Calculated properties

CuC2N3 (space group Pnma, orthorhombic), at 8 GPa | GGA-PBEsol (remark: doubtful) | harmonic average of the effective mass of holes over crystal directions 2.193 m₀
orthopyroxene MgGeO3, -2.25% biaxial strain in the (001) plane | rev-vdW-DF2 | harmonic average of the effective mass of holes over crystal directions 6.500 m₀
C6H14N2Te10 (space group P-1, triclinic), -1.6% uniaxial strain along [100] | rVV10 | harmonic average of the effective mass of holes over crystal directions 0.778 m₀ | E(ε) − E(0) 0.246 meV atom⁻¹ | uniaxial normal stress (compression negative) -0.220 GPa
CdNaI3 (space group R-3, rhombohedral), +2% biaxial strain in the (0001) plane, other dimensions held | vdW-DF2 | harmonic average of the effective mass of holes over crystal directions 1.699 m₀ | E(ε) − E(0) 3.353 meV atom⁻¹ | mean in-plane stress (negative in compression) 0.748 GPa
K3Na2AuO2Te (space group P-4m2) | DFT-LDA | harmonic average of the effective mass of holes over crystal directions 1.199 m₀
SnCdK2 (space group Cmcm, orthorhombic) | MVS (remark: doubtful: the gap is so narrow that the bands may be inverted) | harmonic average of the effective mass of holes over crystal directions 0.709 m₀
C13H9BrN2O2S (space group P21/c) | HSE06+D3 (remark: doubtful) | harmonic average of the effective mass of holes over crystal directions 4.610 m₀
TiSiO4 (space group I-4m2, tetragonal) | AM05 (remark: doubtful) | harmonic average of the effective mass of holes over crystal directions 4.183 m₀
C17H22B10 (space group P-1, triclinic), at 0.5 GPa | r²SCAN+D3(BJ) (remark: doubtful) | harmonic average of the effective mass of holes over crystal directions 4.181 m₀
Sr4PBiS (space group I4mm, tetragonal), at 2 GPa | r²SCAN | harmonic average of the effective mass of holes over crystal directions 0.518 m₀
zinc-blende BeS, +2% biaxial strain in the (001) plane | TPSS | harmonic average of the effective mass of holes over crystal directions 0.496 m₀
Sr2AsF (space group R-3m, rhombohedral) | GGA-PBEsol | harmonic average of the effective mass of holes over crystal directions 0.536 m₀
TiHfCd2O6 (space group R3, rhombohedral) | N12 (remark: doubtful) | harmonic average of the effective mass of holes over crystal directions 1.417 m₀
C5H8NO3PTe (space group P21/c, monoclinic) | HSE06+D3 (remark: doubtful) | harmonic average of the effective mass of holes over crystal directions 5.034 m₀
Au2In2S3Te (space group C2) | GGA-PBEsol (remark: doubtful) | harmonic average of the effective mass of holes over crystal directions 0.920 m₀
ZnO (space group P3m1, trigonal), +3.6% biaxial strain in the (0001) plane | r²SCAN | harmonic average of the effective mass of holes over crystal directions 0.547 m₀ | median photon energy of the optical transitions 7.505 eV | E(ε) − E(0) 21.80 meV atom⁻¹ | mean in-plane stress (negative in compression) 8.015 GPa; vs lab value: unstrained ZnO (wurtzite, P63mc): hole mass 0.59 m_e
sulvanite Cu3NbS4 (space group P-43m) | GGA-PBEsol | harmonic average of the effective mass of holes over crystal directions 0.752 m₀
Pb4CdS5 (space group I4/mmm, tetragonal), on the lattice of CdPb4Se5 | r²SCAN | harmonic average of the effective mass of holes over crystal directions 0.310 m₀
GaCuClBr3 (space group P1, triclinic) | HSE (remark: doubtful) | harmonic average of the effective mass of holes over crystal directions 1.706 m₀
ordered Hg0.25Zn0.75S (space group P3m1, trigonal), +2% biaxial strain in the (0001) plane | DFT-LDA | harmonic average of the effective mass of holes over crystal directions 0.326 m₀
monoclinic CaGe2O5 | mBJ | harmonic average of the effective mass of holes over crystal directions 3.266 m₀
orthorhombic TaLaO4, +3% uniaxial strain along [100], other dimensions held | r²SCAN (remark: doubtful) | harmonic average of the effective mass of holes over crystal directions 2.693 m₀
Bi2Ca5OSe (space group P4/mmm, tetragonal) | r²SCAN | harmonic average of the effective mass of holes over crystal directions 0.216 m₀ | GH 33.41 GPa | Young's modulus (Voigt–Reuss–Hill average) 81.74 GPa | elastic stiffness constant C11 99.06 GPa | elastic stiffness constant C12 22.98 GPa
Al3In2Sc2N7 (space group Cm, monoclinic), -0.8% uniaxial strain along [010] | GGA-PBEsol (remark: doubtful) | harmonic average of the effective mass of holes over crystal directions 1.077 m₀
CuK2C2O6 (space group Fdd2, orthorhombic), at 3 GPa | HISS (remark: doubtful: the result may have an error that comes from the set-up or the analysis) | harmonic average of the effective mass of holes over crystal directions 3.869 m₀
ordered W0.75Mo0.25O3 (space group Pmmm, orthorhombic) | vdW-DF (remark: doubtful: the gap is so narrow that the bands may be inverted) | harmonic average of the effective mass of holes over crystal directions 1.663 m₀
As2SO2 (space group C2), +4.5% biaxial strain in the (001) plane | LMBJ | harmonic average of the effective mass of holes over crystal directions 1.562 m₀
GaAl2PAs2 (space group Imm2, orthorhombic) | DFT-LDA | harmonic average of the effective mass of holes over crystal directions 0.228 m₀
fcc Ar (space group Fm-3m, cubic) | rVV10 (remark: doubtful) | harmonic average of the effective mass of holes over crystal directions 2.255 m₀
TaY3O7 (space group Cmcm, orthorhombic), +6.75% shear strain between [001] and [100] | GGA-PBEsol | harmonic average of the effective mass of holes over crystal directions 1.874 m₀ | E(ε) − E(0) 18.35 meV atom⁻¹ | tangential stress 6.705 GPa
ScBr2I (space group C2/m, monoclinic) | r²SCAN+D3(BJ) | harmonic average of the effective mass of holes over crystal directions 0.748 m₀
C12O12Ru4S4 (space group I-43m), at 3 GPa | r²SCAN+rVV10 (remark: doubtful) | harmonic average of the effective mass of holes over crystal directions 4.558 m₀